First-principles data

Formula, Symmetry, System, Method, Remark, Energy referenced to the state obtained from a ferromagnetic (FM) initial guess [meV per Cr atom]
scandium chromite, R3c, spins alternating (0001) planes, PBE+U, doubtful: it includes the strain energy of another functional's geometry, 29.32
NbCr3C4, C2/m, no spin, r²SCAN, doubtful: it includes the strain energy of another functional's geometry, 432.0
chromium niobate, Cmmm, no spin, GGA-PBE, -, 1294